Simulation summary

compound  space group  system  theory  result  experimental value
NiAsSe(001)  P213, no. 198  8.8 Å thin film  r2SCAN meta-GGA  vacuum work function 4.94 eV  -
alpha-PbO2-type germanium dioxide(100)  -  4.3 Å thin film  HSE06@PBE  conduction band minimum below the vacuum level 5.81 eV  -
W2MoSi6(001)  Fmmm, no. 69  20.4 Å thin film  DFT (PBEsol)  surface energy γ 2.56 J m⁻²  -
tin disulfide(110)  I-42d, no. 122  11.7 Å thin film  HSE06@PBE  theoretical E_g 2.64 eV  bulk SnS2 (2H): band gap = 2.18 eV
InGa2Al2As5  Imm2, no. 44  -  DFT-LDA  formation enthalpy -0.34 eV per atom  -
Si3H  -  sheet, fluorine replacing the outermost hydrogen  vdW-DF2  conduction band minimum below the vacuum level 5.73 eV  -
B4N3P  R-3m, no. 166  sheet, 5L  HSE06@PBE  theoretical minimum direct band gap 4.055 eV  -
Cs7K5In2As6  Pm, no. 6  -  PET-OMat-S (machine-learned potential)  Voigt–Reuss–Hill shear modulus 4.55 GPa; E_Hill 11.74 GPa; max. Γ phonon freq. (computed cell) 192.8 1/cm; Poisson's ratio from the Hill-averaged bulk and shear moduli 0.289; speed of sound (longitudinal, polycrystalline) 2.079 km/s; v_t (polycrystal) 1.132 km/s  -